DFT results

Crystal; Case; Theory; Remark; Work function φ [eV]
Ti3S4Se2; free-standing 2D crystal; PBEsol; -; 5.58
VSnS2Se2; free-standing 2D crystal, in-plane uniaxial ε = -1.5%, ⊥ shortest lattice translation; PBE; -; 5.65
CuO; free-standing 2D crystal; LDA; -; 5.51
ordered TiSTe0.75Se0.25; free-standing 2D crystal, +1.2% equibiaxial in-plane strain; PBEsol; -; 4.84
NbWMo2S5Se3; free-standing 2D crystal, -2% equibiaxial in-plane strain; PBE; doubtful; 5.55
WTe2; sheet; PBE; -; 3.97
NbSe2; free-standing 2D crystal; PBEsol; -; 4.91
ordered ReS1.5Se0.5; free-standing 2D crystal; AM05; doubtful; 4.35